| formula | system | theory | remark | result |
|---|---|---|---|---|
| vacancy-compensated La-doped ZrO2 in the antipolar Pbca structure, 6.25% La on cation sites, 1.56% V_O on O sites | lattice-matched to the polar phase's (111) plane under +2% biaxial strain, own minimum-energy orientation, cation disorder from a single Zr30La2O63 SQS | r²SCAN+rVV10 | - | effective coordination number of La 6.8; d_mean(La), bond length 2.421 angstrom; effective coordination number of Zr 6.6; d_mean(Zr), bond length 2.158 angstrom; effective coordination number of O 3.3; d_mean(O), bond length 2.163 angstrom |
| amorphous oxide of In and Ga in the atomic ratio 2:1 | O atom (bonded to 1 In and 3 Ga; to 1 In and 2 Ga without the defect; 3.89 Å from the defect) at interstitial H (charge -1; as a hydroxyl; nearest metals In at 2.4 Å, In at 2.5 Å, In at 2.5 Å, In at 2.9 Å and Ga at 3.2 Å) | HSE06 on r²SCAN geometries | such values missed their lab check; a learned potential made the glass; it may ionize in a larger cell; metals trap two of the electrons, and in HSE06 such forms are almost never as stable as charge +1; includes a lasting rearrangement of the glass | ¹⁷O quadrupole coupling constant (C_Q) 3.51 MHz |